When MoWRu4Ni4 in #38 is calculated with DFT-r2SCAN, the B0 is 277 GPa.